Calculated properties

crystal & space group & case & lab value & method & result \\
\hline
LiSr$_2$AgO$_4$ & P4/mmm, tetragonal & neutral O monovacancy, 32-atom host supercell & - & HISS & calculated widest gap in the density of states around E$_F$ 1.747 eV; calculated ε(lowest unoccupied) − ε(highest occupied) 1.747 eV \\
Mg$_3$Cd$_2$ZnTe$_6$ & P$\bar{4}$m2, tetragonal & neutral antisite Zn on the Mg sublattice (site 2 of 2), 48-atom host supercell & - & LC-ωPBE & calculated widest gap in the density of states around E$_F$ 6.848 eV; calculated ε(lowest unoccupied) − ε(highest occupied) 6.848 eV \\
zircon-type LuVO4 & I41/amd & Br substituting for O, 1 in 24 & undoped LuVO4 (I41/amd): band gap 3.8 eV (single crystal) & HSE06 & calculated widest gap in the density of states around E$_F$ 2.706 eV; calculated ε(lowest unoccupied) − ε(highest occupied) 2.706 eV; total spin moment per cell 1 μB; maximum local spin moment 0.752 μB \\
FrCdCl$_3$ & P6$_3$/mmc, hexagonal & - & - & HSEsol & calculated widest gap in the density of states around E$_F$ 4.886 eV; calculated ε(lowest unoccupied) − ε(highest occupied) 4.886 eV \\
wurtzite gallium arsenide & - & - & GaAs (phase not stated): band gap 1.4 eV (cesiated surface) & PBEsol & calculated widest gap in the density of states around E$_F$ 0.432 eV; calculated ε(lowest unoccupied) − ε(highest occupied) 0.432 eV \\
Y$_4$Zr$_3$O$_{12}$ & P$\bar{1}$, triclinic & Zr-site Ta (site 2 of 2), substitution level 1/6 & - & optB88-vdW & calculated widest gap in the density of states around E$_F$ 3.740 eV; calculated ε(lowest unoccupied) − ε(highest occupied) 0.204 eV \\
K2H6CoP2O8 & C2/m & - & - & r2SCAN & calculated widest gap in the density of states around E$_F$ 1.780 eV; calculated ε(lowest unoccupied) − ε(highest occupied) 1.780 eV \\
Pb$_2$Sn$_2$S$_3$Te & P$\bar{1}$, triclinic & - & - & HSE06 & calculated widest gap in the density of states around E$_F$ 0.334 eV; calculated ε(lowest unoccupied) − ε(highest occupied) 0.334 eV \\